Simulation summary

We ran r2SCANh on triclinic AgAu3Hg4Se3S (space group P1) (remark: doubtful: it includes the strain energy of another functional's geometry) and found that its ΔH_mix relative to AgAu3Hg4S4 (P-1) and AgAu3Hg4Se4 (P-1) is 3.077 meV per atom.